DFT results

* AlMo$_{5}$ (space group Cmmm), -1.5% biaxial strain parallel to (010): DFT (r2SCAN) longest distance from Mo to its first shell of neighbours 3.312 Å, strain normal to the (010) plane 1.637 %
* TaW$_{2}$Mo$_{5}$ (space group I4/mmm): TPSS density of states within about 0.4 eV of the Fermi level 0.490 states/eV per atom
* Pb$_{2}$NiF$_{6}$ (space group P-3m1): PBEsol+U (remark: without LO-TO splitting) top optical phonon 488 cm-1
* CsMg$_{2}$Cd$_{2}$As$_{3}$ (space group Pmmm): DFT (r2SCAN) mean electron mass 0.13 m_e